DFT results

Crystal; Symmetry; Theory; Remark; Magnetic moment per atom [μB per atom]
ilmenite-type NaBiO3; -; r2SCAN+rVV10; -; 0.00
NaCo2In9 intermetallic; #191; r2SCAN+rVV10; the magnetic order is undecided; 0.00
CrFe11Si4; R-3m; r2SCAN meta-GGA; -; 0.00
Rb2Pt(BrO3)6; R-3; r2SCAN meta-GGA; -; 0.00
Rb2PdF5 (rubidium palladium fluoride); #123; r2SCAN+rVV10; -; 0.00
ScRh16Pt7; Cm; r2SCAN meta-GGA; -; 0.00
V3Te2 (vanadium telluride); #139; r2SCAN+rVV10; -; 0.17
Zn16Nb7AsN24; #6; r2SCANh; -; 0.00
MnPd5 intermetallic; #189; r2SCAN meta-GGA; the magnetic order is undecided; 0.93
Bi3RuO7; C2221; r2SCAN meta-GGA; -; 0.00
Pd3CuZn4; P4/mmm; r2SCAN meta-GGA; -; 0.00
Sc16Cu32Ga15P (scandium copper gallium phosphide); #229; r2SCAN meta-GGA; -; 0.00